Simulation summary

SrSnNb2O8 (C2/m) was studied in DFT-LDA (remark: doubtful: it includes the strain energy of another functional's geometry), where its heat of formation equals -2.77 eV/atom.
KBiIn2I5Cl (P1) was studied in HSE, where its calculated minimum vertical band gap equals 2.926 eV.
LaCr2Si2C (P4/mmm) (+1% uniaxial deformation along [001]) was studied in DFT-LDA, where its average DOS within approximately ±0.2 eV of the Fermi level equals 0.730 states/eV per atom, its elastic strain energy equals 1.086 meV per atom and its uniaxial stress (+ tensile, − compressive) equals 2.546 GPa.
AlHfZn (I4mm) was studied in HSE (remark: without LO-TO splitting), where its maximum zone-center phonon frequency (no LO-TO splitting) equals 262 1/cm.
Ag2CuSbSe4 (I-42m) was studied in PET-MAD-S 1.6 (machine-learned potential), where its G_VRH equals 13.96 GPa, its aggregate Young's modulus Y (VRH) equals 38.47 GPa, its stiffness matrix element C11 equals 60.92 GPa, its stiffness matrix element C12 equals 44.56 GPa, its stiffness matrix element C13 equals 47.95 GPa and its stiffness matrix element C33 equals 71.14 GPa.
Within r²SCAN, CaBiPO6 (P312) is found to have a lowest optical phonon frequency at Γ (imaginary shown as negative) of 111.8 1/cm, an average high-frequency dielectric constant of 4.031, a polarization-averaged long-wavelength refractive index of 2.008 and a birefringence (n_e − n_o) of -0.385.
ScZrFeCo (P4mm) was studied in GGA-PBEsol, where its average DOS within approximately ±0.4 eV of the Fermi level equals 0.577 states/eV per atom and its max. Γ phonon freq. (computed cell) equals 306.0 1/cm.
V3GaO8 (Cm) (-3.6% uniaxial strain along [010]) was studied in GGA-PBEsol, where its net magnetic moment μ equals 0.17 μ_B/atom.
Ga4B2As3Sb3 (P3m1) (+0.5% biaxial strain parallel to (0001)) was studied in r²SCAN, where its atomic volume equals 22.9 Å³/atom.
Cs2Ag2HfSe2S2 (C2) was studied in HSE, where its ρ equals 5.147 g/cc, its average nearest-neighbor distance equals 2.755 Å, its a-axis lattice constant equals 14.37 Å, its lattice constant b equals 6.313 Å, its length of lattice vector c equals 6.274 Å and its interaxial angle β in the conventional cell equals 90.28 deg.
Within r²SCAN, Zr4W (I4/m) (in the unit cell of Ta4W) is found to have a lowest optical phonon frequency at Γ (imaginary shown as negative) of 121.1 1/cm.
Within r²SCAN, Cs2WO2F4 (C2/m) is found to have a heat of formation of -2.77 eV/atom.